First-principles data

HSE predicts that C on Si's site near the interface of nitrided SiO2 on the polar faces of 4H-SiC (1.1 Å into the 4H-SiC from interface 2, the C face, (000-1), of 4H-SiC against nitrided SiO2, at a site bonded to 2 C + 2 N) (remark: one site in one model; includes a wider rearrangement of the stack; its rebonding leaves an atom further out short of a bond; this method missed its lab check) has a transition level above valence band of 4H-SiC (+1/0) of 1.19 eV, a transition level below conduction band of 4H-SiC (+1/0) of 1.94 eV, a transition level above valence band of amorphous SiO2 (+1/0) of 3.47 eV and a transition level below conduction band of amorphous SiO2 (+1/0) of 4.00 eV.